Relaxed structures from a DFT study of Si on C's site at the Lomer edge dislocation in C (Fd-3m)

They can include metastable forms and reference structures, such as a clean host or a free molecule. Learned potentials proposed many of the starting structures, and made any amorphous part.

The defect in the dipole's cell (C559Si), relaxed in r2SCAN:
560
Lattice="12.608 -12.6352 -1.2587 12.6073 12.6352 1.2585 0 0 10.0687" pbc="T T T"
C 12.606 -11.264 -0.001
C 13.98 -10.373 -0.001
C 11.469 -10.328 -0.001
C 12.908 -7.663 -0.001
C 15.444 -7.685 -0.001
C 7.976 -7.566 0
C 10.436 -7.629 0
C 11.686 -6.756 -0.001
C 14.189 -6.769 -0.001
C 16.75 -6.78 0
C 6.723 -6.734 0
C 9.223 -6.739 0
C 5.483 -4.229 0
C 7.964 -4.23 0
C 10.4 -4.132 -0.001
C 12.866 -4.07 -0.001
C 15.411 -4.032 -0.001
C 18.014 -3.97 -0.001
C 20.637 -3.969 0
C 6.724 -3.432 0
C 4.313 -3.3 0
C 9.136 -3.304 -0.001
C 11.559 -3.191 -0.001
C 14.064 -3.148 -0.001
C 16.647 -3.088 -0.001
C 22.005 -3.085 0
C 19.325 -2.997 0
C 5.926 -0.844 0
C 7.524 -0.849 0
C 0.982 -0.461 0.002
C 3.505 -0.533 0.002
C 9.951 -0.549 0
C 12.465 -0.475 0
C 15 -0.426 0
C 23.655 -0.41 0.004
C 17.608 -0.312 0
C 21.051 -0.307 0
C 12.466 -12.15 1.256
C 14.064 -9.48 1.258
C 11.559 -9.438 1.258
C 12.866 -8.559 1.258
C 15.411 -8.597 1.258
C 10.399 -8.498 1.258
C 6.723 -5.899 1.258
C 9.223 -5.892 1.258
C 11.686 -5.874 1.258
C 14.189 -5.861 1.258
C 16.75 -5.851 1.258
C 19.325 -5.847 1.258
C 5.47 -5.065 1.258
C 7.976 -5.065 1.258
C 10.436 -5.001 1.258
C 12.908 -4.966 1.258
C 15.444 -4.945 1.258
C 18.031 -4.904 1.258
C 6.724 -2.624 1.258
C 4.379 -2.433 1.258
C 9.069 -2.439 1.258
C 11.469 -2.299 1.258
C 13.979 -2.254 1.258
C 16.581 -2.184 1.258
C 22.072 -2.18 1.258
C 19.325 -2.072 1.258
C 5.639 -1.672 1.258
C 7.81 -1.675 1.258
C 3.321 -1.424 1.258
C 10.131 -1.435 1.258
C 12.605 -1.362 1.258
C 15.14 -1.31 1.258
C 23.516 -1.298 1.258
C 17.775 -1.189 1.258
C 20.883 -1.184 1.258
C 5.172 1.195 1.258
C 8.275 1.184 1.259
C 2.535 1.319 1.258
C 10.911 1.306 1.259
C 13.447 1.357 1.259
C 15.923 1.431 1.259
C 22.737 1.445 1.258
C 18.247 1.672 1.259
C 20.417 1.678 1.258
C 6.715 2.074 1.258
C 3.975 2.19 1.258
C 9.463 2.179 1.26
C 12.071 2.25 1.259
C 14.584 2.294 1.259
C 16.988 2.433 1.26
C 21.675 2.446 1.258
C 19.331 2.625 1.259
C 5.423 4.907 1.258
C 8.011 4.903 1.259
C 10.599 4.942 1.26
C 13.143 4.967 1.258
C 15.62 4.999 1.26
C 18.078 5.066 1.259
C 6.717 5.848 1.258
C 9.292 5.851 1.259
C 11.857 5.862 1.259
C 14.368 5.874 1.26
C 16.831 5.893 1.259
C 15.656 8.507 1.26
C 10.633 8.605 1.26
C 13.184 8.568 1.282
C 11.982 9.496 1.264
C 14.5 9.455 1.265
C 12.607 -11.266 2.516
C 13.98 -10.375 2.516
C 11.469 -10.33 2.516
C 12.908 -7.663 2.517
C 15.444 -7.685 2.517
C 7.976 -7.567 2.517
C 10.436 -7.629 2.517
C 11.686 -6.756 2.517
C 14.189 -6.769 2.517
C 16.75 -6.78 2.516
C 6.723 -6.734 2.516
C 9.224 -6.739 2.517
C 5.483 -4.229 2.516
C 7.964 -4.23 2.516
C 10.399 -4.132 2.516
C 12.866 -4.07 2.517
C 15.411 -4.032 2.516
C 18.014 -3.97 2.516
C 20.636 -3.969 2.516
C 6.724 -3.432 2.516
C 4.313 -3.3 2.516
C 9.136 -3.304 2.516
C 11.559 -3.191 2.516
C 14.064 -3.149 2.516
C 16.647 -3.088 2.516
C 22.005 -3.085 2.515
C 19.325 -2.997 2.516
C 5.926 -0.845 2.516
C 7.524 -0.849 2.516
C 0.982 -0.461 2.514
C 3.505 -0.533 2.514
C 9.951 -0.549 2.517
C 12.465 -0.476 2.517
C 15 -0.427 2.516
C 23.655 -0.41 2.512
C 17.608 -0.312 2.516
C 21.051 -0.308 2.516
C 5.002 0.317 2.515
C 8.444 0.309 2.517
C 2.396 0.435 2.515
C 11.052 0.422 2.517
C 13.588 0.471 2.516
C 16.103 0.544 2.516
C 22.557 0.559 2.514
C 18.534 0.846 2.516
C 20.132 0.85 2.516
C 6.717 2.999 2.517
C 4.04 3.093 2.517
C 9.397 3.085 2.517
C 11.986 3.147 2.517
C 14.494 3.189 2.517
C 16.92 3.301 2.517
C 21.742 3.309 2.517
C 19.331 3.434 2.517
C 5.406 3.974 2.517
C 8.028 3.969 2.517
C 10.635 4.031 2.517
C 13.184 4.07 2.517
C 15.655 4.13 2.517
C 18.09 4.23 2.517
C 20.571 4.234 2.517
C 16.83 6.742 2.517
C 9.293 6.782 2.517
C 11.858 6.772 2.517
C 14.366 6.76 2.517
C 15.618 7.635 2.517
C 8.012 7.731 2.517
C 10.601 7.69 2.517
C 13.142 7.673 2.517
C 14.589 10.348 2.517
C 12.068 10.391 2.517
C 13.449 11.285 2.517
C 12.466 -12.152 3.774
C 14.064 -9.481 3.775
C 11.559 -9.439 3.775
C 12.866 -8.56 3.775
C 15.411 -8.598 3.775
C 10.4 -8.499 3.775
C 6.724 -5.899 3.775
C 9.224 -5.892 3.775
C 11.686 -5.874 3.775
C 14.189 -5.861 3.775
C 16.749 -5.851 3.775
C 19.323 -5.847 3.774
C 5.472 -5.065 3.775
C 7.977 -5.065 3.775
C 10.436 -5.001 3.775
C 12.908 -4.966 3.775
C 15.444 -4.945 3.775
C 18.03 -4.904 3.775
C 6.724 -2.624 3.775
C 4.38 -2.432 3.773
C 9.07 -2.439 3.775
C 11.469 -2.299 3.775
C 13.979 -2.254 3.775
C 16.581 -2.184 3.775
C 22.07 -2.179 3.772
C 19.323 -2.072 3.775
C 5.64 -1.672 3.775
C 7.81 -1.675 3.775
C 3.325 -1.417 3.767
C 10.131 -1.435 3.775
C 12.605 -1.362 3.775
C 15.14 -1.31 3.775
C 23.511 -1.288 3.764
C 17.775 -1.19 3.775
C 20.882 -1.184 3.774
C 5.17 1.193 3.775
C 8.275 1.184 3.774
C 2.535 1.317 3.775
C 10.911 1.306 3.774
C 13.447 1.357 3.774
C 15.923 1.431 3.774
C 22.739 1.442 3.774
C 18.247 1.672 3.774
C 20.418 1.677 3.775
C 6.715 2.074 3.775
C 3.974 2.189 3.775
C 9.463 2.179 3.773
C 12.071 2.25 3.774
C 14.584 2.294 3.774
C 16.988 2.433 3.773
C 21.676 2.443 3.775
C 19.332 2.625 3.775
C 5.423 4.907 3.775
C 8.011 4.903 3.774
C 10.599 4.942 3.774
C 13.143 4.967 3.775
C 15.62 4.999 3.773
C 18.079 5.066 3.775
C 6.717 5.848 3.775
C 9.292 5.851 3.774
C 11.857 5.862 3.774
C 14.368 5.874 3.774
C 16.831 5.893 3.774
C 15.656 8.507 3.773
C 10.633 8.605 3.773
C 13.184 8.568 3.752
C 11.982 9.496 3.769
C 14.5 9.455 3.768
C 12.606 -11.267 5.034
C 13.98 -10.375 5.034
C 11.469 -10.331 5.034
C 12.908 -7.664 5.034
C 15.444 -7.686 5.034
C 7.978 -7.567 5.033
C 10.436 -7.629 5.034
C 11.687 -6.756 5.034
C 14.189 -6.769 5.034
C 16.748 -6.78 5.033
C 6.727 -6.735 5.033
C 9.225 -6.739 5.034
C 5.486 -4.229 5.033
C 7.966 -4.23 5.034
C 10.4 -4.132 5.034
C 12.866 -4.07 5.034
C 15.41 -4.032 5.034
C 18.012 -3.97 5.033
C 20.631 -3.97 5.033
C 6.725 -3.432 5.033
C 4.314 -3.301 5.032
C 9.136 -3.304 5.034
C 11.559 -3.191 5.034
C 14.063 -3.148 5.034
C 16.647 -3.088 5.033
C 22.003 -3.085 5.032
C 19.324 -2.997 5.033
C 5.925 -0.845 5.034
C 7.524 -0.849 5.034
C 0.983 -0.462 5.032
C 3.501 -0.536 5.032
C 9.951 -0.549 5.033
C 12.465 -0.475 5.033
C 15 -0.426 5.033
C 23.659 -0.415 5.031
C 17.608 -0.312 5.033
C 21.052 -0.309 5.033
C 5.001 0.315 5.034
C 8.444 0.31 5.033
C 2.395 0.433 5.033
C 11.052 0.423 5.033
C 13.588 0.471 5.033
C 16.103 0.544 5.033
C 22.558 0.555 5.033
C 18.533 0.846 5.033
C 20.132 0.85 5.034
C 6.717 2.998 5.033
C 4.04 3.093 5.034
C 9.394 3.079 5.029
C 11.984 3.142 5.031
C 14.496 3.185 5.031
C 16.924 3.296 5.029
C 21.743 3.308 5.033
C 19.333 3.433 5.033
C 5.405 3.973 5.033
C 8.026 3.967 5.032
C 10.625 4.018 5.026
C 13.184 4.065 5.032
C 15.664 4.118 5.026
C 18.092 4.229 5.032
C 20.572 4.233 5.033
C 16.833 6.741 5.032
C 9.289 6.78 5.032
C 11.852 6.772 5.029
C 14.372 6.759 5.028
C 15.621 7.634 5.031
C 8.009 7.731 5.033
C 10.597 7.69 5.03
C 13.147 7.684 4.992
C 12.055 10.411 5.018
C 14.605 10.368 5.019
C 13.451 11.292 5.028
C 13.204 8.677 6.149
C 12.466 -12.152 6.293
C 14.064 -9.481 6.292
C 11.559 -9.439 6.292
C 12.866 -8.56 6.292
C 15.411 -8.598 6.292
C 10.4 -8.499 6.292
C 6.732 -5.899 6.292
C 9.226 -5.892 6.292
C 11.687 -5.874 6.292
C 14.188 -5.861 6.292
C 16.747 -5.851 6.292
C 19.314 -5.846 6.292
C 5.486 -5.067 6.292
C 7.981 -5.066 6.292
C 10.437 -5.002 6.292
C 12.908 -4.966 6.292
C 15.442 -4.945 6.292
C 18.025 -4.905 6.292
C 6.724 -2.624 6.292
C 4.378 -2.434 6.292
C 9.069 -2.439 6.292
C 11.469 -2.299 6.292
C 13.979 -2.254 6.292
C 16.581 -2.184 6.292
C 22.074 -2.182 6.292
C 19.324 -2.073 6.292
C 5.639 -1.673 6.292
C 7.81 -1.675 6.292
C 3.319 -1.425 6.292
C 10.131 -1.435 6.292
C 12.605 -1.361 6.292
C 15.14 -1.31 6.292
C 23.519 -1.299 6.292
C 17.775 -1.189 6.292
C 20.884 -1.185 6.292
C 5.169 1.193 6.292
C 8.275 1.185 6.292
C 2.535 1.317 6.292
C 10.911 1.305 6.292
C 13.447 1.357 6.292
C 15.924 1.431 6.292
C 22.739 1.441 6.292
C 18.247 1.673 6.292
C 20.418 1.677 6.292
C 6.715 2.074 6.292
C 3.974 2.189 6.292
C 9.464 2.179 6.291
C 12.071 2.249 6.291
C 14.585 2.294 6.291
C 16.987 2.433 6.291
C 21.677 2.443 6.292
C 19.332 2.625 6.292
C 5.421 4.907 6.292
C 8.006 4.902 6.29
C 10.585 4.919 6.275
C 13.142 4.955 6.291
C 15.633 4.978 6.275
C 18.082 5.064 6.29
C 6.712 5.847 6.292
C 9.28 5.847 6.288
C 11.823 5.828 6.278
C 14.394 5.841 6.278
C 16.838 5.89 6.289
C 15.659 8.507 6.286
C 10.625 8.602 6.286
C 11.978 9.529 6.26
C 14.514 9.482 6.26
C 12.607 -11.266 7.552
C 13.98 -10.375 7.551
C 11.469 -10.33 7.551
C 12.908 -7.663 7.551
C 15.444 -7.685 7.551
C 7.978 -7.567 7.551
C 10.436 -7.629 7.551
C 11.687 -6.756 7.551
C 14.189 -6.769 7.551
C 16.748 -6.78 7.551
C 6.727 -6.735 7.551
C 9.225 -6.739 7.551
C 5.487 -4.229 7.552
C 7.966 -4.23 7.551
C 10.4 -4.132 7.551
C 12.866 -4.07 7.551
C 15.41 -4.032 7.551
C 18.012 -3.97 7.551
C 20.631 -3.97 7.552
C 6.725 -3.431 7.552
C 4.315 -3.301 7.552
C 9.136 -3.304 7.551
C 11.559 -3.191 7.551
C 14.063 -3.148 7.551
C 16.647 -3.088 7.551
C 22.003 -3.085 7.553
C 19.324 -2.997 7.552
C 5.925 -0.845 7.551
C 7.524 -0.849 7.551
C 0.983 -0.462 7.553
C 3.501 -0.536 7.553
C 9.951 -0.549 7.551
C 12.465 -0.475 7.551
C 15 -0.426 7.551
C 23.659 -0.415 7.553
C 17.608 -0.312 7.551
C 21.052 -0.309 7.551
C 5.001 0.315 7.551
C 8.444 0.31 7.551
C 2.395 0.433 7.551
C 11.052 0.423 7.551
C 13.588 0.471 7.551
C 16.103 0.544 7.551
C 22.558 0.555 7.551
C 18.533 0.847 7.551
C 20.132 0.85 7.551
C 6.717 2.998 7.551
C 4.04 3.093 7.551
C 9.396 3.081 7.551
C 11.985 3.142 7.551
C 14.496 3.184 7.551
C 16.922 3.298 7.551
C 21.743 3.308 7.551
C 19.332 3.433 7.551
C 5.405 3.973 7.551
C 8.026 3.968 7.551
C 10.629 4.02 7.551
C 13.184 4.062 7.551
C 15.66 4.121 7.551
C 18.092 4.229 7.551
C 20.572 4.233 7.551
C 11.703 6.666 7.551
C 14.498 6.651 7.551
C 16.858 6.741 7.551
C 9.255 6.783 7.551
C 15.654 7.624 7.551
C 7.991 7.728 7.551
C 10.545 7.672 7.551
Si 13.12 7.672 7.551
C 12.075 10.399 7.551
C 14.589 10.354 7.551
C 13.45 11.288 7.551
C 12.466 -12.15 8.812
C 14.064 -9.48 8.809
C 11.559 -9.438 8.809
C 12.866 -8.559 8.809
C 15.411 -8.598 8.809
C 10.4 -8.498 8.809
C 6.724 -5.899 8.81
C 9.224 -5.892 8.81
C 11.686 -5.874 8.809
C 14.189 -5.861 8.809
C 16.749 -5.851 8.81
C 19.323 -5.847 8.81
C 5.472 -5.065 8.81
C 7.977 -5.065 8.81
C 10.436 -5.001 8.81
C 12.908 -4.966 8.809
C 15.444 -4.945 8.81
C 18.03 -4.904 8.81
C 6.725 -2.623 8.81
C 4.38 -2.432 8.812
C 9.07 -2.439 8.81
C 11.469 -2.298 8.81
C 13.979 -2.254 8.809
C 16.581 -2.184 8.81
C 22.07 -2.179 8.812
C 19.323 -2.072 8.81
C 5.64 -1.672 8.81
C 7.81 -1.675 8.81
C 3.325 -1.417 8.818
C 10.131 -1.435 8.81
C 12.605 -1.361 8.81
C 15.14 -1.31 8.81
C 23.511 -1.288 8.82
C 17.775 -1.189 8.81
C 20.882 -1.184 8.81
C 5.17 1.194 8.81
C 8.275 1.185 8.81
C 2.535 1.317 8.81
C 10.911 1.305 8.81
C 13.447 1.357 8.81
C 15.924 1.431 8.81
C 22.739 1.442 8.81
C 18.247 1.673 8.81
C 20.418 1.677 8.81
C 6.715 2.074 8.81
C 3.975 2.189 8.81
C 9.464 2.179 8.811
C 12.071 2.249 8.81
C 14.585 2.294 8.81
C 16.987 2.434 8.811
C 21.676 2.444 8.809
C 19.331 2.625 8.81
C 5.421 4.907 8.81
C 8.006 4.902 8.812
C 10.585 4.919 8.826
C 13.142 4.955 8.81
C 15.633 4.978 8.826
C 18.082 5.064 8.811
C 6.712 5.847 8.81
C 9.28 5.847 8.814
C 11.823 5.828 8.823
C 14.395 5.841 8.824
C 16.838 5.89 8.813
C 15.659 8.507 8.816
C 10.625 8.602 8.816
C 11.978 9.529 8.842
C 14.514 9.482 8.842
C 13.204 8.677 8.953
C 5.003 0.317 10.07
C 8.444 0.31 10.069
C 2.396 0.435 10.07
C 11.052 0.423 10.069
C 13.588 0.471 10.069
C 16.103 0.544 10.068
C 22.556 0.559 10.071
C 18.533 0.847 10.069
C 20.131 0.851 10.068
C 6.717 2.998 10.069
C 4.04 3.093 10.068
C 9.394 3.079 10.073
C 11.984 3.142 10.07
C 14.496 3.185 10.07
C 16.924 3.296 10.073
C 21.743 3.309 10.068
C 19.332 3.433 10.069
C 5.405 3.973 10.068
C 8.026 3.967 10.07
C 10.625 4.018 10.075
C 13.184 4.065 10.07
C 15.664 4.118 10.076
C 18.092 4.229 10.07
C 20.572 4.234 10.068
C 16.833 6.741 10.07
C 9.289 6.78 10.07
C 11.852 6.772 10.073
C 14.372 6.759 10.074
C 15.621 7.634 10.071
C 8.009 7.731 10.069
C 10.598 7.69 10.072
C 13.147 7.684 10.109
C 12.055 10.411 10.084
C 14.605 10.368 10.083
C 13.451 11.292 10.074
